DFT results

ωB97X-D3(BJ) predicts that the gas-phase reaction Ru(acac)2(CO) + C6H5OH → RuH(OC6H5)(acac)2(CO) (second reactant: a molecular model of a phenolic hydroxyl; surface modeled: an oxidised carbon mask, or a resist; acac: acetylacetonate) (remark: a species has a lower, rearranged form; the path may end in a higher isomer of the product; a species is a high-lying triplet, not what would really form) has an entropy change of the reaction at 298 K and 1 bar of -149.0 J/(mol K) and a change in zero-point energy on reaction of -11.8 kJ mol⁻¹.
ωB97X-D3(BJ) predicts that the gas-phase protolysis Cu(dmap)2 + CH3CH(CH3)OH → Cu(CH3CH(CH3)O)(dmap) + Hdmap (Hdmap: 1-dimethylamino-2-propanol, dmap: 1-dimethylamino-2-propoxide) has an entropy change of the reaction at 298 K and 1 bar of 31.2 J/(mol K) and a change in zero-point energy on reaction of -1.8 kJ mol⁻¹.
ωB97X-D3(BJ) gives the gas-phase ligand exchange ReF6 + SiCl4 → ReClF5 + SiCl3F an entropy change of the reaction at 298 K and 1 bar of 20.2 J/(mol K) and a change in zero-point energy on reaction of 2.3 kJ mol⁻¹.
ωB97X-D3(BJ) gives the gas-phase oxidative addition Cu(hfac) + SiH2Cl2 → CuH(SiHCl2)(hfac) (hfac: hexafluoroacetylacetonate) (remark: a species has a lower, rearranged form; a species is a high-lying triplet, not what would really form) an entropy change of the reaction at 298 K and 1 bar of -145.3 J/(mol K) and a change in zero-point energy on reaction of -4.2 kJ mol⁻¹.
ωB97X-D3(BJ) gives the gas-phase ligand-exchange reaction SiF4 + TiCl4 → SiClF3 + TiCl3F an entropy change of the reaction at 298 K and 1 bar of 24.7 J/(mol K) and a change in zero-point energy on reaction of -1.0 kJ mol⁻¹.
ωB97X-D3(BJ) predicts that the gas-phase ligand-exchange reaction VCl4 + Al(C2H5)3 → V(C2H5)Cl3 + Al(C2H5)2Cl has an entropy change of the reaction at 298 K and 1 bar of 14.5 J/(mol K) and a change in zero-point energy on reaction of 1.4 kJ mol⁻¹.
ωB97X-D3(BJ) gives the gas-phase oxidative addition of CH4 to Pt(CH3)2(CO)2 to form PtH(CH3)3(CO)2 (remark: the path may end in a higher isomer of the product) an entropy change of the reaction at 298 K and 1 bar of -142.4 J/(mol K) and a change in zero-point energy on reaction of 5.0 kJ mol⁻¹.
ωB97X-D3(BJ) gives the gas-phase protolysis Al(CH3)2(NH2) + NH3 → Al(CH3)(NH2)2 + CH4 an entropy change of the reaction at 298 K and 1 bar of -5.4 J/(mol K) and a change in zero-point energy on reaction of 0.6 kJ mol⁻¹.
ωB97X-D3(BJ) gives the gas-phase oxidative addition Rh(hfac)(CO)2 + CH4 -> RhH(hfac)(CH3)(CO)2 (hfac = hexafluoroacetylacetonate) (hfac: hexafluoroacetylacetonate) an entropy change of the reaction at 298 K and 1 bar of -127.0 J/(mol K) and a change in zero-point energy on reaction of 1.8 kJ mol⁻¹.
ωB97X-D3(BJ) gives gas-phase silyl group transfer between MoF5 and SiH4 producing Mo(SiH3)F4 and HF an entropy change of the reaction at 298 K and 1 bar of 7.7 J/(mol K).
ωB97X-D3(BJ) predicts that the gas-phase oxidative addition NiCl2 + HBr → NiHBrCl2 (remark: spin-contaminated; a species has a lower, rearranged form) has an entropy change of the reaction at 298 K and 1 bar of -121.2 J/(mol K) and a change in zero-point energy on reaction of 2.9 kJ mol⁻¹.
ωB97X-D3(BJ) predicts that the protonolysis channel of the gas-phase HfF4 + HN(CH3)2 reaction leading to Hf(N(CH3)2)F3 + HF has an entropy change of the reaction at 298 K and 1 bar of -2.6 J/(mol K) and a change in zero-point energy on reaction of -9.8 kJ mol⁻¹.